Computed values

Formula; Symmetry; Case; Method; Isomer shift against Ir metal (Ir) [mm/s]
tetragonal Ir₂LaB₂C; I4/mmm; recoil-free γ-ray resonance absorption by iridium-193; r2SCAN; 0.47
tetragonal IrRh₃Sr₂Ge₄; P-4m2; recoil-free γ-ray resonance absorption by iridium-193; r2SCAN; -0.51
TiFeCo2Ir2Ga2; P-4m2; 193Ir Mössbauer spectrum; r2SCAN; 0.61
monoclinic IrSbBr₆; C2; recoil-free γ-ray resonance absorption by iridium-193; r2SCAN+rVV10; -1.98